Calculated properties

According to DFT-HSE06, a carbon dangling bond back-bonded to three silicon atoms near the interface of SiO2 with the (1-100) face of 4H-SiC (0.4 Å deep in the 4H-SiC, measured from interface 1) (remark: one site in one model; one charge is only metastable; this method failed its lab check) has a transition level above valence band of 4H-SiC (+1/0) of -0.35 eV, a transition level below conduction band of 4H-SiC (+1/0) of 3.49 eV, a transition level above valence band of amorphous SiO2 (+1/0) of 1.80 eV and a transition level below conduction band of amorphous SiO2 (+1/0) of 5.67 eV.